Computed values

TiB (space group Pnma) was studied in r2SCAN, where its density of states within about 0.4 eV of the Fermi energy equals 0.488 states/eV per atom.